Calculated properties

Crystal & Symmetry & Case & Functional & Result \\
\hline
A15 V3Sn & Pm-3n & Ti substituting for Sn, 12.5% Ti & r2SCAN & cell parameter a 4.924 angstrom; mean dopant–neighbour distance over the 12 closest atoms 2.696 angstrom; lattice volume change on a per-atom basis -0.710 % \\
monoclinic Al$_3$Ag$_5$ & Cm & neutral hydrogen in an interstitial position, 32-atom cell, Ag-rich & PET-OMAD-S (machine-learned potential) & defect formation enthalpy ΔH$_f$ 0.6 eV \\
monoclinic YTe$_2$ & C2/m & - & r2SCAN & density of states within about 0.4 eV of the Fermi energy 0.373 states/eV per atom \\
tetragonal Sn$_2$IrRhCa & P4/nmm & (100) face, 8.8 Å film & vdW-DF3-opt1 & WF 4.2 eV \\
triclinic AlIn$_5$As$_6$ & P$\bar{1}$ & neutral aluminum self-interstitial, 36-atom cell, from the pure elements & r2SCAN & defect formation enthalpy ΔH$_f$ -0.5 eV \\
Mg4Sn3 & Immm & - & MACE-MPA-0 (machine-learned potential) & ΔH$_f$ -0.1 eV/atom \\
LiYB4H16 & P-42m & neutral H vacancy (site 1 of 3), 44-atom cell & rev-vdW-DF2 & theoretical largest spacing between adjacent energy levels near the Fermi level 2.881 eV; theoretical energy of the lowest unoccupied state relative to the highest occupied state 1.186 eV \\
MgZn3S2Te2 & Pm & As substituting for Te (next to 2 Mg and 2 Zn), 12.5% As & r2SCAN & cell parameter a 6.667 angstrom; b 3.998 angstrom; unit cell dimension c 7.288 angstrom; mean dopant–neighbour distance over the 4 closest atoms 2.478 angstrom; lattice volume change on a per-atom basis -1.829 % \\